compound	space group	system	functional	VBM depth below vacuum [eV]
InSc2YN4(100)	I-4m2	film thickness 11.6 Å	GGA-PBE	3.45